First-principles data

r2SCAN gives Ca2O8Sn3 (No. 166) a shear modulus of 56 GPa and a modulus of elasticity in tension of 145 GPa. r²SCAN+U predicts that Cu3O9W2 (No. 62) has a shear modulus of 30 GPa and a modulus of elasticity in tension of 75 GPa. r2SCAN gives GdO6Ti2Tl (No. 26) a shear modulus of 48 GPa and a modulus of elasticity in tension of 129 GPa. r2SCAN predicts that MoO22Sn2Sr2V4W (No. 1) has a shear modulus of 34 GPa and a modulus of elasticity in tension of 85 GPa. r²SCAN+rVV10 gives PtS2 (No. 166) a shear modulus of 26 GPa and a modulus of elasticity in tension of 67 GPa. PBEsol gives C4Cr3Re2 (No. 160) a shear modulus of 262 GPa and a modulus of elasticity in tension of 639 GPa. r²SCAN+rVV10 gives TaOI3 (C2/m) a shear modulus of 16 GPa and a modulus of elasticity in tension of 41 GPa. r²SCAN+U gives O8TiV3 (No. 1) a shear modulus of 62 GPa and a modulus of elasticity in tension of 166 GPa. r²SCAN+rVV10 gives KNaO6OsRu (No. 148) a shear modulus of 35 GPa and a modulus of elasticity in tension of 92 GPa. r2SCAN gives Cs2ZrBi2 (Ibam) a shear modulus of 4 GPa and a modulus of elasticity in tension of 12 GPa. PBEsol predicts that NiGe2SiO7 (P1) has a shear modulus of 73 GPa and a modulus of elasticity in tension of 189 GPa. r2SCAN predicts that O7Si2Zn3 (No. 4) has a shear modulus of 33 GPa and a modulus of elasticity in tension of 86 GPa.